Calculated properties

- spinel cadmium dichromium tetraoxide (Fd-3m), spins ferromagnetic: SCAN largest atomic spin magnetic moment 2.878 μ_B
- CsFeGaF6 (Imma): PBE+U largest atomic spin magnetic moment 3.780 μ_B
- Cu4NiF7 (F-43m): PBE+U largest atomic spin magnetic moment 1.830 μ_B
- Fe8Pt4Sn4Si (I4/m): DFT (PBE) largest atomic spin magnetic moment 2.420 μ_B
- LiSr2CoN2 (P4_2/mnm), spins alternating (001) planes: DFT (PBE) largest atomic spin magnetic moment 1.498 μ_B, ΔE vs. the FM-initialized calculation 17.61 meV per Co atom
- Ca2CoAs2O8 (C2/m): PBE+U largest atomic spin magnetic moment 2.720 μ_B
- Na6Ni2O5 (P4_2/mnm): r2SCAN meta-GGA largest atomic spin magnetic moment 1.360 μ_B
- GdOF (gadolinium oxide fluoride) (Fddd): PBE+U largest atomic spin magnetic moment 6.840 μ_B
- W6Mn11B5 (C2/m): DFT (PBE) largest atomic spin magnetic moment 2.090 μ_B
- CoZnSiO4 (Imma), +2% biaxial strain in the (100) plane: DFT (PBEsol) largest atomic spin magnetic moment 2.499 μ_B, strain energy Es 8.330 meV/atom, mean in-plane normal stress in the tension-positive convention 6.864 GPa
- CdMnTi2O6 (R3), +1.2% shear strain between [11-20] and [0001]: DFT (PBE) largest atomic spin magnetic moment 4.001 μ_B, strain energy Es 0.195 meV/atom, shear component of the stress tensor 0.447 GPa
- ZnCr2O4 (Fd-3m): r2SCAN meta-GGA (remark: not the ground state) largest atomic spin magnetic moment 2.452 μ_B
- BiMn2VO7 (Cm): PBE+U largest atomic spin magnetic moment 3.854 μ_B
- CrO (chromium monoxide) (P4_2/mmc): LDA+U largest atomic spin magnetic moment 3.382 μ_B
- MnZnO2 (Pmc21), -1% biaxial strain in the (001) plane: DFT (PBE) largest atomic spin magnetic moment 4.369 μ_B, strain energy Es 1.292 meV/atom, mean in-plane normal stress in the tension-positive convention -1.566 GPa
- Mn2NiO3 (P-3m1): optB88-vdW largest atomic spin magnetic moment 4.223 μ_B
- Cs3CoBr5 (I4/mcm), spins alternating (101) planes: DFT (PBE) largest atomic spin magnetic moment 2.350 μ_B, ΔE vs. the FM-initialized calculation -0.09 meV per Co atom
- Ba2MnGe2O8 (P4bm): r2SCAN meta-GGA largest atomic spin magnetic moment 2.670 μ_B
- Fe5Co4Pd (P4/mmm), +2% biaxial strain in the (001) plane, other dimensions held: DFT (PBE) largest atomic spin magnetic moment 2.944 μ_B, strain energy Es 10.74 meV/atom, mean in-plane normal stress in the tension-positive convention 6.972 GPa
- MnSiN2 (Cm), -4.5% uniaxial strain along [001], other dimensions held: DFT (PBE) largest atomic spin magnetic moment 2.127 μ_B
- KRbMn2F6 (Fm-3m), +0.75% biaxial strain in the (001) plane: DFT (PBE) largest atomic spin magnetic moment 4.407 μ_B, strain energy Es 0.448 meV/atom, mean in-plane normal stress in the tension-positive convention 0.842 GPa
- Ba4VMo2O12 (C2/m): r2SCAN meta-GGA largest atomic spin magnetic moment 0.980 μ_B
- FeHf2NbO8 (Cmm2): r2SCAN meta-GGA largest atomic spin magnetic moment 3.986 μ_B
- SrLa3VO8 (Cmcm): r2SCAN meta-GGA largest atomic spin magnetic moment 0.000 μ_B